a stack of amorphous ZrO2 between Pt(111) electrodes (interface 1) was studied in r2SCAN meta-GGA (remark: one small model of the interface), where its number of Pt-O bonds per unit area across the electrode/oxide interface equals 5.0 per nm², its mean interfacial bond length d(Pt-O), electrode to oxide equals 2.10 Å, its number of Pt-Zr bonds per unit area across the electrode/oxide interface equals 6.9 per nm² and its mean interfacial bond length d(Pt-Zr), electrode to oxide equals 3.04 Å.